Computed values

TlMnAsI6 (P312), (11-20) surface, 7.3 Å film by r²SCAN → VBM depth below vacuum 6.11 eV
HfZrSSe3 (Cm), sheet, 3 layers by rev-vdW-DF2 → VBM depth below vacuum 5.83 eV
Cs2PdHgCl6 (100) surface (I4/mmm), 3.7 Å thick layer by HSE03 → VBM depth below vacuum 6.50 eV
LiCaCoH6 (F-43m), (110) surface, 4.7 Å film by TASK → VBM depth below vacuum 4.68 eV
SrGe2As2 (R-3m), 2D sheet, 2L by HSE06 → VBM depth below vacuum 4.11 eV
Hf4S4Te3Se, 2D sheet by rev-vdW-DF2 → VBM depth below vacuum 5.21 eV
CsHgBrI2 (010) surface (P21/m), 13.4 Å thick layer by v2-sregTM → VBM depth below vacuum 6.18 eV
IrAsTe, (010)-oriented film, roughly 12 Å in thickness, outermost Te sites occupied by S by HISS → VBM depth below vacuum 6.21 eV